Computed values

Q: What does rev-vdW-DF2 give for MoAl4 (Cm) (remark: not checked against measurements)?
A: The harmonic formation free energy at 200 °C is -0.225 eV/atom, the harmonic formation free energy at 300 °C is -0.221 eV/atom and the harmonic formation free energy at 400 °C is -0.217 eV/atom.

Q: What does optB88-vdW//rev-vdW-DF2 give for RhI3 (rhodium(III) iodide) (C2/m) (remark: not checked against measurements)?
A: The Gibbs free energy of formation at 200 °C from solid Rh and I2 gas at 1 bar (harmonic approximation) is -0.306 eV/atom, the Gibbs free energy of formation at 300 °C from solid Rh and I2 gas at 1 bar (harmonic approximation) is -0.244 eV/atom and the Gibbs free energy of formation at 400 °C from solid Rh and I2 gas at 1 bar (harmonic approximation) is -0.183 eV/atom.

Q: What does rev-vdW-DF2 give for Ti2P (P-62m) (remark: not checked against measurements)?
A: The formation free energy at 200 °C with harmonic phonons, referenced to solid Ti and black phosphorus is -1.080 eV/atom, the formation free energy at 300 °C with harmonic phonons, referenced to solid Ti and black phosphorus is -1.075 eV/atom and the formation free energy at 400 °C with harmonic phonons, referenced to solid Ti and black phosphorus is -1.070 eV/atom.

Q: What does rev-vdW-DF2 give for Co2Zn11 (I-43m) (remark: not checked against measurements)?
A: The harmonic formation free energy at 200 °C is -0.066 eV/atom, the harmonic formation free energy at 300 °C is -0.062 eV/atom and the harmonic formation free energy at 400 °C is -0.058 eV/atom.

Task: estimate the optB88-vdW//rev-vdW-DF2 result for ZnI2 (zinc iodide) (I4_1/acd) (remark: not checked against measurements).
Answer: Gibbs free energy of formation at 200 °C from solid Zn and I2 gas at 1 bar (harmonic approximation) -0.649 eV/atom, Gibbs free energy of formation at 300 °C from solid Zn and I2 gas at 1 bar (harmonic approximation) -0.598 eV/atom and Gibbs free energy of formation at 400 °C from solid Zn and I2 gas at 1 bar (harmonic approximation) -0.548 eV/atom

Task: estimate the rev-vdW-DF2 result for B3 aluminum phosphide (remark: not checked against measurements; has imaginary modes).
Answer: formation free energy at 200 °C with harmonic phonons, referenced to solid Al and black phosphorus -0.653 eV/atom, formation free energy at 300 °C with harmonic phonons, referenced to solid Al and black phosphorus -0.648 eV/atom and formation free energy at 400 °C with harmonic phonons, referenced to solid Al and black phosphorus -0.643 eV/atom

Task: estimate the r2SCAN+rVV10//rev-vdW-DF2 result for VCl5 (P-1) (remark: not checked against measurements; has imaginary modes).
Answer: Gibbs free energy of formation at 200 °C from solid V and Cl2 gas at 1 bar (harmonic approximation) -0.948 eV/atom, Gibbs free energy of formation at 300 °C from solid V and Cl2 gas at 1 bar (harmonic approximation) -0.884 eV/atom and Gibbs free energy of formation at 400 °C from solid V and Cl2 gas at 1 bar (harmonic approximation) -0.822 eV/atom

Q: What does optB88-vdW//rev-vdW-DF2 give for L12 scandium trialuminide (Pm-3m) (remark: not checked against measurements)?
A: The harmonic formation free energy at 200 °C is -0.458 eV/atom, the harmonic formation free energy at 300 °C is -0.452 eV/atom and the harmonic formation free energy at 400 °C is -0.446 eV/atom.

Task: estimate the r2SCAN+rVV10//rev-vdW-DF2 result for HfP2 (Pnma) (remark: not checked against measurements).
Answer: formation free energy at 200 °C with harmonic phonons, referenced to solid Hf and black phosphorus -1.025 eV/atom, formation free energy at 300 °C with harmonic phonons, referenced to solid Hf and black phosphorus -1.020 eV/atom and formation free energy at 400 °C with harmonic phonons, referenced to solid Hf and black phosphorus -1.016 eV/atom

Task: estimate the r2SCAN+rVV10//rev-vdW-DF2 result for cubic ruthenium tetroxide (remark: not checked against measurements).
Answer: Gibbs free energy of formation at 200 °C from solid Ru and O2 gas at 1 bar (harmonic approximation) -0.362 eV/atom, Gibbs free energy of formation at 300 °C from solid Ru and O2 gas at 1 bar (harmonic approximation) -0.301 eV/atom and Gibbs free energy of formation at 400 °C from solid Ru and O2 gas at 1 bar (harmonic approximation) -0.241 eV/atom

Q: What does optB88-vdW//rev-vdW-DF2 give for epsilon-dititanium nitride (P4_2/mnm) (remark: not checked against measurements)?
A: The Gibbs free energy of formation at 200 °C from solid Ti and N2 gas at 1 bar (harmonic approximation) is -1.262 eV/atom, the Gibbs free energy of formation at 300 °C from solid Ti and N2 gas at 1 bar (harmonic approximation) is -1.226 eV/atom and the Gibbs free energy of formation at 400 °C from solid Ti and N2 gas at 1 bar (harmonic approximation) is -1.190 eV/atom.

Q: What does r2SCAN+rVV10//rev-vdW-DF2 give for Sc7Cl12 (R-3) (remark: not checked against measurements; has imaginary modes; its phonons are doubtful; open d shells are described poorly without a U; counts from a magnetic state of an element, which rev-vdW-DF2 finds nonmagnetic)?
A: The Gibbs free energy of formation at 200 °C from solid Sc and Cl2 gas at 1 bar (harmonic approximation) is -1.895 eV/atom, the Gibbs free energy of formation at 300 °C from solid Sc and Cl2 gas at 1 bar (harmonic approximation) is -1.844 eV/atom and the Gibbs free energy of formation at 400 °C from solid Sc and Cl2 gas at 1 bar (harmonic approximation) is -1.793 eV/atom.

Q: What does r2SCAN+rVV10//rev-vdW-DF2 give for Sc5Si3 (P6_3/mcm) (remark: not checked against measurements; counts from a magnetic state of an element, which rev-vdW-DF2 finds nonmagnetic)?
A: The harmonic formation free energy at 200 °C is -0.830 eV/atom, the harmonic formation free energy at 300 °C is -0.829 eV/atom and the harmonic formation free energy at 400 °C is -0.827 eV/atom.

Task: estimate the rev-vdW-DF2 result for skutterudite cobalt triphosphide (remark: not checked against measurements).
Answer: formation free energy at 200 °C with harmonic phonons, referenced to solid Co and black phosphorus -0.501 eV/atom, formation free energy at 300 °C with harmonic phonons, referenced to solid Co and black phosphorus -0.494 eV/atom and formation free energy at 400 °C with harmonic phonons, referenced to solid Co and black phosphorus -0.486 eV/atom

Task: estimate the RPBE//rev-vdW-DF2 result for Pd2Si (palladium silicide) (P-62m) (remark: not checked against measurements; counts from a falsely ferromagnetic state of an element).
Answer: harmonic formation free energy at 200 °C -0.683 eV/atom, harmonic formation free energy at 300 °C -0.686 eV/atom and harmonic formation free energy at 400 °C -0.689 eV/atom

Q: What does r2SCAN+rVV10//rev-vdW-DF2 give for Ni4N (tetranickel nitride) (Pm-3m) (remark: not checked against measurements)?
A: The Gibbs free energy of formation at 200 °C from solid Ni and N2 gas at 1 bar (harmonic approximation) is 0.102 eV/atom, the Gibbs free energy of formation at 300 °C from solid Ni and N2 gas at 1 bar (harmonic approximation) is 0.112 eV/atom and the Gibbs free energy of formation at 400 °C from solid Ni and N2 gas at 1 bar (harmonic approximation) is 0.121 eV/atom.